Calculated properties

According to LDA (VWN), 1T-VCl2 (space group No. 164) (remark: not the ground state) has an electron effective mass of 1.19 m₀.